formula & space group & case & method & distance between Er and its nearest neighbor O in the +1 charge state [Å] & displacement of Er from the lattice site in charge state +1 [Å] & distance between Er and its nearest neighbor O in the -1 charge state [Å] & displacement of Er from the lattice site in charge state -1 [Å] \\
\hline
ZrO$_2$ & Pca2$_1$, No. 29 & Zr-site Er & DD-RSH-CAM & 2.12 & 0.25 & 2.17 & 0.05 \\